{"formula": "triclinic Pt4Co3NiGa4", "sg": "P-1", "xc": "HSE", "remark": "doubtful: it includes the strain energy of another functional's geometry", "energy of mixing from PtNiGa and PtCoGa in the C2/m structure [meV/atom]": -9.461}
{"formula": "triclinic Pt4CoNi3Ga4", "sg": "P-1", "xc": "HSE", "remark": "doubtful: it includes the strain energy of another functional's geometry", "energy of mixing from PtNiGa and PtCoGa in the C2/m structure [meV/atom]": -44.10}